Q: What does r²SCAN+U give for Na3Fe4O7 (P1, #1)?
A: The calculated least direct gap is 1.70 eV.